Simulation summary

| compound | symmetry | case | functional | remark | density of states within about 0.4 eV of the Fermi energy [states/eV per atom] |
|---|---|---|---|---|---|
| SrHfIr2Al | I-4m2, No. 119 | neutral hafnium vacancy defect, 25-atom cell | LDA | - | 0.475 |
| Ir7Zn | Fm-3m | - | HISS | doubtful | 0.456 |
| Ti5Ge3O | P63/mcm | V substituting for Ti (8-fold site), 1 in 20 | r²SCAN | - | 0.523 |
| La$_2$Cu$_2$O$_5$ | Pbam | substitutional tantalum impurity at the copper site (TaCu), 1 in every 8 substituted | HSE | doubtful: the average over energy may be far from the value at the Fermi level itself, and can even change the other way | 0.071 |